Simulation summary

## H at the Σ9 (221)[1-10] symmetric tilt grain boundary in bcc W, one solute atom per 0.90 nm²
r2SCAN meta-GGA results
remark: not checked against measurements
free-surface segregation energy, ΔE_seg^FS, relative to interstitial solute in bulk W, for the lowest-energy site on either fracture surface (negative = segregation favored): -1.99 eV

## (Y, V) co-doped monoclinic HfO₂ (P21/c) with 9.38% Y and 9.38% V on the cation sites, zero external stress, random alloy modelled by one Hf₂₆Y₃V₃O₆₄ SQS
DFT-LDA results
direction-averaged clamped-strain static permittivity: 22.6
smallest principal component of the clamped static dielectric tensor: 17.5
intermediate principal static dielectric constant (strain-clamped): 24.3
largest principal static dielectric constant at fixed strain: 25.9

## shorted capacitor of tetragonal (P4mm) BaTiO3 (001) on SrO-ended SrRuO3(001) and under TiN(001), 17 cation planes thick, ending in TiO2, cubic perovskite SrRuO3 and rock-salt TiN strained to fit the film, abrupt single-domain model, polarized away from the top interface
r2SCAN+rVV10 results
remark: not checked against measurements; the top electrode is strained by up to 6.1%; a band edge is near the Fermi level in r2SCAN+rVV10, so carriers may spill into the film
mid-film out-of-plane polarization as a fraction of the bulk value: 100 %

## W2C (space group P-31m), In migration by the interstitial mechanism
r2SCAN meta-GGA results
Bader atomic charge of indium in the transition-state configuration: -0.01 e
magnetic moment of In at the transition state: 0 Bohr magnetons
V_rel (saddle point): 23.3 Å³
nearest indium-tungsten distance at the transition state: 2.48 Å
nearest indium-carbon distance at the transition state: 2.49 Å